First-principles data

compound  symmetry  case  functional  remark  result
In2MgO6Sn  #146  electrons as charge carriers  r2SCAN + spin-orbit coupling  -  S at carrier concentration 1e+18 cm⁻³ and T = 600 K -406 μV K⁻¹; S at carrier concentration 1e+19 cm⁻³ and T = 600 K -215 μV K⁻¹; S at carrier concentration 1e+20 cm⁻³ and T = 600 K -72 μV K⁻¹
bismuth metasilicate  #15  mobile holes (h⁺)  r2SCAN + spin-orbit coupling  The holes are so heavy that they may hop rather than move in bands, which the calculation assumes  S at carrier concentration 1e+18 cm⁻³ and T = 600 K 793 μV K⁻¹; S at carrier concentration 1e+19 cm⁻³ and T = 600 K 594 μV K⁻¹; S at carrier concentration 1e+20 cm⁻³ and T = 600 K 396 μV K⁻¹; S at carrier concentration 1e+21 cm⁻³ and T = 600 K 197 μV K⁻¹
Ca2O6RhTa  #14  electrons as charge carriers  HSE06 + spin-orbit coupling  -  S at carrier concentration 1e+18 cm⁻³ and T = 600 K -700 μV K⁻¹; S at carrier concentration 1e+19 cm⁻³ and T = 600 K -502 μV K⁻¹; S at carrier concentration 1e+20 cm⁻³ and T = 600 K -308 μV K⁻¹; S at carrier concentration 1e+21 cm⁻³ and T = 600 K -124 μV K⁻¹
Mo2O7Zn  #4  electrons as charge carriers  r2SCAN + spin-orbit coupling  -  S at carrier concentration 1e+18 cm⁻³ and T = 600 K -791 μV K⁻¹; S at carrier concentration 1e+19 cm⁻³ and T = 600 K -592 μV K⁻¹; S at carrier concentration 1e+20 cm⁻³ and T = 600 K -394 μV K⁻¹; S at carrier concentration 1e+21 cm⁻³ and T = 600 K -195 μV K⁻¹
Au2CuInO6  #15  electrons as charge carriers  r2SCAN + spin-orbit coupling  The undoped crystal's own electrons and holes change the coefficient by 10 μV/K or more up to 10¹⁸ per cm³ at 600 K and up to 10²⁰ at 900 K, and the second set's often at heavier doping and lower temperature too. Those values hang on the gap, and on giving electrons and holes the same relaxation time. r2SCAN usually makes a gap too narrow. HSE06 gives these bands a gap of 1.81 eV  S at carrier concentration 1e+18 cm⁻³ and T = 600 K -480 μV K⁻¹; S at carrier concentration 1e+19 cm⁻³ and T = 600 K -524 μV K⁻¹; S at carrier concentration 1e+20 cm⁻³ and T = 600 K -333 μV K⁻¹; S at carrier concentration 1e+21 cm⁻³ and T = 600 K -134 μV K⁻¹
ZrOS  P213  electrons  r2SCAN + spin-orbit coupling  -  S at carrier concentration 1e+18 cm⁻³ and T = 600 K -739 μV K⁻¹; S at carrier concentration 1e+19 cm⁻³ and T = 600 K -541 μV K⁻¹; S at carrier concentration 1e+20 cm⁻³ and T = 600 K -344 μV K⁻¹; S at carrier concentration 1e+21 cm⁻³ and T = 600 K -154 μV K⁻¹
GeO8Si3  #154  electrons as charge carriers  r2SCAN + spin-orbit coupling  -  S at carrier concentration 1e+18 cm⁻³ and T = 600 K -506 μV K⁻¹; S at carrier concentration 1e+19 cm⁻³ and T = 600 K -310 μV K⁻¹; S at carrier concentration 1e+20 cm⁻³ and T = 600 K -134 μV K⁻¹
Ge4Ni4Zr3  #71  electrons as charge carriers  HSE06 + spin-orbit coupling  -  S at carrier concentration 1e+18 cm⁻³ and T = 600 K 19 μV K⁻¹; S at carrier concentration 1e+19 cm⁻³ and T = 600 K 18 μV K⁻¹; S at carrier concentration 1e+20 cm⁻³ and T = 600 K 17 μV K⁻¹; S at carrier concentration 1e+21 cm⁻³ and T = 600 K 4 μV K⁻¹
protonated trititanate  #12  electrons as charge carriers  HSE06 + spin-orbit coupling  -  S at carrier concentration 1e+18 cm⁻³ and T = 600 K -732 μV K⁻¹; S at carrier concentration 1e+19 cm⁻³ and T = 600 K -534 μV K⁻¹; S at carrier concentration 1e+20 cm⁻³ and T = 600 K -335 μV K⁻¹; S at carrier concentration 1e+21 cm⁻³ and T = 600 K -137 μV K⁻¹
Ba2ZnBiP  P21/m  holes  HSE06 + spin-orbit coupling  -  S at carrier concentration 1e+18 cm⁻³ and T = 600 K 438 μV K⁻¹; S at carrier concentration 1e+19 cm⁻³ and T = 600 K 255 μV K⁻¹; S at carrier concentration 1e+20 cm⁻³ and T = 600 K 110 μV K⁻¹
O6Pb4Ti  #9  mobile holes (h⁺)  HSE06 + spin-orbit coupling  -  S at carrier concentration 1e+18 cm⁻³ and T = 600 K 720 μV K⁻¹; S at carrier concentration 1e+19 cm⁻³ and T = 600 K 522 μV K⁻¹; S at carrier concentration 1e+20 cm⁻³ and T = 600 K 324 μV K⁻¹; S at carrier concentration 1e+21 cm⁻³ and T = 600 K 123 μV K⁻¹
Ca2NPSr  #123  mobile holes (h⁺)  r2SCAN + spin-orbit coupling  The undoped crystal's own electrons and holes change the coefficient by 10 μV/K or more up to 10¹⁸ per cm³ at 900 K, and the second set's often at heavier doping and lower temperature too. Those values hang on the gap, and on giving electrons and holes the same relaxation time. r2SCAN usually makes a gap too narrow. HSE06 gives these bands a gap of 1.17 eV  S at carrier concentration 1e+18 cm⁻³ and T = 600 K 484 μV K⁻¹; S at carrier concentration 1e+19 cm⁻³ and T = 600 K 293 μV K⁻¹; S at carrier concentration 1e+20 cm⁻³ and T = 600 K 145 μV K⁻¹; S at carrier concentration 1e+21 cm⁻³ and T = 600 K 69 μV K⁻¹
germanous oxide  #29  mobile holes (h⁺)  r2SCAN + spin-orbit coupling  -  S at carrier concentration 1e+18 cm⁻³ and T = 600 K 592 μV K⁻¹; S at carrier concentration 1e+19 cm⁻³ and T = 600 K 394 μV K⁻¹; S at carrier concentration 1e+20 cm⁻³ and T = 600 K 202 μV K⁻¹; S at carrier concentration 1e+21 cm⁻³ and T = 600 K 59 μV K⁻¹
vanadium dioxide fluoride  #62  electrons as charge carriers  HSE06 + spin-orbit coupling  -  S at carrier concentration 1e+18 cm⁻³ and T = 600 K -798 μV K⁻¹; S at carrier concentration 1e+19 cm⁻³ and T = 600 K -600 μV K⁻¹; S at carrier concentration 1e+20 cm⁻³ and T = 600 K -403 μV K⁻¹; S at carrier concentration 1e+21 cm⁻³ and T = 600 K -213 μV K⁻¹
Ga2In6O8Pd  #225  mobile holes (h⁺)  r2SCAN + spin-orbit coupling  The undoped crystal's own electrons and holes change the coefficient by 10 μV/K or more up to 10¹⁸ per cm³ at 900 K, and the second set's often at heavier doping and lower temperature too. Those values hang on the gap, and on giving electrons and holes the same relaxation time. r2SCAN usually makes a gap too narrow. HSE06 gives these bands a gap of 1.86 eV; The holes are so heavy that they may hop rather than move in bands, which the calculation assumes  S at carrier concentration 1e+18 cm⁻³ and T = 600 K 887 μV K⁻¹; S at carrier concentration 1e+19 cm⁻³ and T = 600 K 689 μV K⁻¹; S at carrier concentration 1e+20 cm⁻³ and T = 600 K 490 μV K⁻¹; S at carrier concentration 1e+21 cm⁻³ and T = 600 K 289 μV K⁻¹
Ba7Bi4O  #12  mobile holes (h⁺)  HSE06 + spin-orbit coupling  -  S at carrier concentration 1e+18 cm⁻³ and T = 600 K 684 μV K⁻¹; S at carrier concentration 1e+19 cm⁻³ and T = 600 K 486 μV K⁻¹; S at carrier concentration 1e+20 cm⁻³ and T = 600 K 287 μV K⁻¹; S at carrier concentration 1e+21 cm⁻³ and T = 600 K 86 μV K⁻¹
InSiTe3  #162  mobile holes (h⁺)  HSE06 + spin-orbit coupling  -  S at carrier concentration 1e+18 cm⁻³ and T = 600 K 551 μV K⁻¹; S at carrier concentration 1e+19 cm⁻³ and T = 600 K 361 μV K⁻¹; S at carrier concentration 1e+20 cm⁻³ and T = 600 K 210 μV K⁻¹; S at carrier concentration 1e+21 cm⁻³ and T = 600 K 106 μV K⁻¹
CaO8S2Zn  #12  electrons as charge carriers  HSE06 + spin-orbit coupling  -  S at carrier concentration 1e+18 cm⁻³ and T = 600 K -503 μV K⁻¹; S at carrier concentration 1e+19 cm⁻³ and T = 600 K -307 μV K⁻¹; S at carrier concentration 1e+20 cm⁻³ and T = 600 K -131 μV K⁻¹
α-hafnium oxyphosphate  -  mobile holes (h⁺)  HSE06 + spin-orbit coupling  -  S at carrier concentration 1e+18 cm⁻³ and T = 600 K 777 μV K⁻¹; S at carrier concentration 1e+19 cm⁻³ and T = 600 K 578 μV K⁻¹; S at carrier concentration 1e+20 cm⁻³ and T = 600 K 380 μV K⁻¹; S at carrier concentration 1e+21 cm⁻³ and T = 600 K 186 μV K⁻¹
Bi2O4Sr  #12  mobile holes (h⁺)  r2SCAN + spin-orbit coupling  -  S at carrier concentration 1e+18 cm⁻³ and T = 600 K 755 μV K⁻¹; S at carrier concentration 1e+19 cm⁻³ and T = 600 K 556 μV K⁻¹; S at carrier concentration 1e+20 cm⁻³ and T = 600 K 358 μV K⁻¹; S at carrier concentration 1e+21 cm⁻³ and T = 600 K 162 μV K⁻¹
CaO5Sn2  #2  electrons as charge carriers  r2SCAN + spin-orbit coupling  -  S at carrier concentration 1e+18 cm⁻³ and T = 600 K -443 μV K⁻¹; S at carrier concentration 1e+19 cm⁻³ and T = 600 K -250 μV K⁻¹; S at carrier concentration 1e+20 cm⁻³ and T = 600 K -92 μV K⁻¹
Ge2O3  #148  mobile holes (h⁺)  r2SCAN + spin-orbit coupling  -  S at carrier concentration 1e+18 cm⁻³ and T = 600 K 544 μV K⁻¹; S at carrier concentration 1e+19 cm⁻³ and T = 600 K 347 μV K⁻¹; S at carrier concentration 1e+20 cm⁻³ and T = 600 K 165 μV K⁻¹; S at carrier concentration 1e+21 cm⁻³ and T = 600 K 74 μV K⁻¹
Cd3HgS4  #215  electrons as charge carriers  r2SCAN + spin-orbit coupling  -  S at carrier concentration 1e+18 cm⁻³ and T = 600 K -324 μV K⁻¹; S at carrier concentration 1e+19 cm⁻³ and T = 600 K -148 μV K⁻¹; S at carrier concentration 1e+20 cm⁻³ and T = 600 K -48 μV K⁻¹
bismuth sulphide  #12  mobile holes (h⁺)  HSE06 + spin-orbit coupling  -  S at carrier concentration 1e+18 cm⁻³ and T = 600 K 557 μV K⁻¹; S at carrier concentration 1e+19 cm⁻³ and T = 600 K 396 μV K⁻¹; S at carrier concentration 1e+20 cm⁻³ and T = 600 K 207 μV K⁻¹; S at carrier concentration 1e+21 cm⁻³ and T = 600 K 74 μV K⁻¹
BiF3N2  #11  mobile holes (h⁺)  r2SCAN + spin-orbit coupling  -  S at carrier concentration 1e+18 cm⁻³ and T = 600 K 772 μV K⁻¹; S at carrier concentration 1e+19 cm⁻³ and T = 600 K 573 μV K⁻¹; S at carrier concentration 1e+20 cm⁻³ and T = 600 K 375 μV K⁻¹; S at carrier concentration 1e+21 cm⁻³ and T = 600 K 177 μV K⁻¹
Al5C3N  #186  mobile holes (h⁺)  HSE06 + spin-orbit coupling  -  S at carrier concentration 1e+18 cm⁻³ and T = 600 K 719 μV K⁻¹; S at carrier concentration 1e+19 cm⁻³ and T = 600 K 521 μV K⁻¹; S at carrier concentration 1e+20 cm⁻³ and T = 600 K 322 μV K⁻¹; S at carrier concentration 1e+21 cm⁻³ and T = 600 K 120 μV K⁻¹
Cu2S2Se2SnZn  #42  mobile holes (h⁺)  r2SCAN + spin-orbit coupling  The undoped crystal's own electrons and holes change the coefficient by 10 μV/K or more up to 10¹⁸ per cm³ at 300 K, up to 10¹⁹ at 600 K and up to 10²⁰ at 900 K, and the second set's often at heavier doping and lower temperature too. Those values, of which some even have their sign reversed, hang on the gap, and on giving electrons and holes the same relaxation time. r2SCAN usually makes a gap too narrow. HSE06 gives these bands a gap of 0.82 eV  S at carrier concentration 1e+18 cm⁻³ and T = 600 K -68 μV K⁻¹; S at carrier concentration 1e+19 cm⁻³ and T = 600 K 175 μV K⁻¹; S at carrier concentration 1e+20 cm⁻³ and T = 600 K 257 μV K⁻¹; S at carrier concentration 1e+21 cm⁻³ and T = 600 K 124 μV K⁻¹
NaPb2IO6  P21/c  holes  r2SCAN + spin-orbit coupling  -  S at carrier concentration 1e+18 cm⁻³ and T = 600 K 769 μV K⁻¹; S at carrier concentration 1e+19 cm⁻³ and T = 600 K 570 μV K⁻¹; S at carrier concentration 1e+20 cm⁻³ and T = 600 K 372 μV K⁻¹; S at carrier concentration 1e+21 cm⁻³ and T = 600 K 177 μV K⁻¹
ZnGa2Te2S2  P1  holes  HSE06 + spin-orbit coupling  -  S at carrier concentration 1e+18 cm⁻³ and T = 600 K 617 μV K⁻¹; S at carrier concentration 1e+19 cm⁻³ and T = 600 K 419 μV K⁻¹; S at carrier concentration 1e+20 cm⁻³ and T = 600 K 231 μV K⁻¹; S at carrier concentration 1e+21 cm⁻³ and T = 600 K 92 μV K⁻¹
BiF7Si  #4  mobile holes (h⁺)  HSE06 + spin-orbit coupling  -  S at carrier concentration 1e+18 cm⁻³ and T = 600 K 700 μV K⁻¹; S at carrier concentration 1e+19 cm⁻³ and T = 600 K 502 μV K⁻¹; S at carrier concentration 1e+20 cm⁻³ and T = 600 K 305 μV K⁻¹; S at carrier concentration 1e+21 cm⁻³ and T = 600 K 119 μV K⁻¹
Cl6Rb2Se  #225  mobile holes (h⁺)  r2SCAN + spin-orbit coupling  -  S at carrier concentration 1e+18 cm⁻³ and T = 600 K 765 μV K⁻¹; S at carrier concentration 1e+19 cm⁻³ and T = 600 K 566 μV K⁻¹; S at carrier concentration 1e+20 cm⁻³ and T = 600 K 367 μV K⁻¹; S at carrier concentration 1e+21 cm⁻³ and T = 600 K 163 μV K⁻¹
t-CPPD (Ca2P2O7·2H2O)  -  mobile holes (h⁺)  HSE06 + spin-orbit coupling  The holes are so heavy that they may hop rather than move in bands, which the calculation assumes  S at carrier concentration 1e+18 cm⁻³ and T = 600 K 800 μV K⁻¹; S at carrier concentration 1e+19 cm⁻³ and T = 600 K 602 μV K⁻¹; S at carrier concentration 1e+20 cm⁻³ and T = 600 K 404 μV K⁻¹; S at carrier concentration 1e+21 cm⁻³ and T = 600 K 204 μV K⁻¹